DFT results

formula	symmetry	case	measured	method	remark	result
rhombohedral AuIn4Sb	R-3m, #166	(11-20) facet, 9.2 Å film	-	HSE06	doubtful	DOS near EF (about ±0.2 eV) 0.278 states/eV per atom
orthorhombic HfAu4Ga	Cmmm, #65	(100) facet, 4.9 Å film	-	HSE12s	doubtful: it includes the strain energy of another functional's geometry	surface energy γ 0.96 J m⁻²
RhAg2F8	C2/m	(100) surface, 4.8 Å film	-	AM05	doubtful: it includes the strain energy of another functional's geometry	surface energy γ 0.19 J m⁻²
hexagonal Fe3Al2Si	P63/mmc, #194	neutral Vac_Fe center, 36-atom cell	-	HISS	-	DOS near EF (about ±0.4 eV) 0.245 states/eV per atom; electron spin polarization in an energy window around EF -17.64 %; M_tot per cell 36.44 μB; maximum site-projected spin moment 2.600 μB
tetragonal MnFePt2Ni12	P4/mmm, #123	neutral Vac_Ni center (next to 2 Fe, 8 Ni and 2 Pt), 32-atom cell	-	r²SCAN	-	DOS near EF (about ±0.4 eV) 0.928 states/eV per atom; M_tot per cell 31.86 μB; maximum site-projected spin moment 3.668 μB
Mg2CuGa8	Cmmm	Zn substituting for Ga (site 2 of 3), 1 in 24	-	HSE06	-	DOS near EF (about ±0.4 eV) 0.308 states/eV per atom
trigonal BaYCu2Ge2	P-3m1, #164	neutral Ba_Y center, 24-atom cell	-	r²SCAN	-	average displacement of first-nearest-neighbor atoms away from the defect site 0.127 Å; maximum change in position of a host atom 0.158 Å
rutile MoO2	-	(101) facet, 7.8 Å film	MoO2 (P21/c): work function = 5.9 eV (photoemission spectroscopy)	HSE06	doubtful: this k-mesh is coarse for a metal	workfunction 4.81 eV
monoclinic GeBi4S7	Cm, #8	neutral Ge_S center (site 5 of 7), 36-atom cell, from the pure elements	-	HSE06	doubtful: it includes the strain energy of another functional's geometry	formation energy 2.55 eV
tetragonal CaRhGa3	I4mm, #107	(100) facet, 6.3 Å film	-	PET-OMat-S (machine-learned potential)	-	surface energy γ 0.81 J m⁻²
trigonal Ba2SrV3O9	P-3m1, #164	-	-	MACE-MPA-0 (machine-learned potential)	-	average volume per atom 12.6 Å³/atom
tetragonal ordered Sr0.25Ca0.75Ag	P4/mmm, #123	-	-	r²SCAN	-	average volume per atom 26.2 Å³/atom
trigonal Al3B3N3Sb2P	P31m, #157	-	-	r²SCAN	-	mixing energy relative to AlBNP and AlBNSb in the P3m1 structure -2.249 meV per atom
Ru7Rh2Ni	P3m1	Pt substituting for Rh (next to 6 Rh and 6 Ru), 25% Pt	-	r²SCAN	-	lattice parameter a 2.699 Å; unit-cell parameter c 21.21 Å; doped-site bond distance d_avg, averaged over the 12 nearest neighbours 2.739 Å; volumetric strain based on volume per atom 0.639 %
tetragonal Rb2TiCl4Br2	I4/mmm, #139	-	-	GW (G0W0 from r2SCAN)	-	calculated smallest valence-to-conduction band gap at the same k-point 4.564 eV
cubic ordered Mg0.5Zn0.5La	Fm-3m, #225	(110) facet, 13.4 Å film	-	PET-MAD-S 1.6 (machine-learned potential)	-	surface energy γ 0.77 J m⁻²
tetragonal ordered Hf0.5Zr0.25Ti0.25O2	P-42m, #111	neutral Vac_Hf center, 24-atom cell, from the pure elements	-	PBEsol	-	formation energy 16.75 eV
tetragonal SrPd2GaSi	P4/nmm, #129	(100) facet, 8.6 Å film	-	HSE06	-	workfunction 3.52 eV
monoclinic Sc5GaN6	C2/m, #12	(010) facet, 9.4 Å film	-	PBEsol	-	valence band maximum below the vacuum level 3.58 eV
monoclinic MnGeCl4	C2/m, #12	neutral Ge_Mn center, 36-atom cell	-	DD-r2SCANH	-	calculated maximum gap around the Fermi energy 4.716 eV; calculated energy gap between occupied and unoccupied states 4.716 eV; M_tot per cell 25 μB; maximum site-projected spin moment 4.613 μB
trigonal GaAl5P5As	P3m1, #156	Ge_Al center (site 4 of 5), 1 in 20	-	BEEF-vdW	doubtful: the moment doesn't fit the electron count, so bands are partly filled on this k-mesh	calculated maximum gap around the Fermi energy 0.671 eV; calculated energy gap between occupied and unoccupied states 0.000 eV
Ti3Ag2	I4/mmm	Zn substituting for Ag, 1 in 18	-	LDA	doubtful: it includes the strain energy of another functional's geometry	ΔE_sub -0.17 eV
orthorhombic Ba2PbF6	Immm, #71	(001) facet, 6.4 Å film	-	SOGGA	-	E_vac − E_CBM 0.59 eV
triclinic Ba2HgAsSb	P-1, #2	-	-	HSE06	-	calculated maximum gap around the Fermi energy 0.719 eV; calculated energy gap between occupied and unoccupied states 0.719 eV
monoclinic La2PdGe2	C2/m, #12	-	-	PET-OMAD-S (machine-learned potential)	-	formation energy -0.99 eV atom⁻¹
RbNa2Au3Bi2	R-3m	-	-	HSE06	-	calculated maximum gap around the Fermi energy 0.447 eV; calculated energy gap between occupied and unoccupied states 0.447 eV
tetragonal Ti4CO	I41md, #109	(110) facet, 9.9 Å film	-	HSE06	-	workfunction 3.35 eV
orthorhombic Hf2B3	Cmcm, #63	Al_B center (site 3 of 3), 1 in 30	-	PBEsol	-	ΔE_sub 2.56 eV
orthorhombic MnWO4	Cmcm, #63	neutral Mn_i center, 36-atom cell	-	HSE06	not the ground state	calculated maximum gap around the Fermi energy 1.541 eV; calculated energy gap between occupied and unoccupied states 0.875 eV; M_tot per cell 33 μB; maximum site-projected spin moment 4.396 μB
cubic Cs2BiF6	Fm-3m, #225	-	-	SevenNet-0 (machine-learned potential)	-	formation energy -2.47 eV atom⁻¹
hexagonal UCuGa	P63/mmc, #194	(10-10) facet, 4.0 Å film	-	PBEsol	-	magnetic moment per atom 1.00 μB/atom
rhombohedral Ra2AsI	R-3m, #166	(11-20) facet, 4.9 Å film	-	r²SCAN	-	surface energy γ 0.42 J m⁻²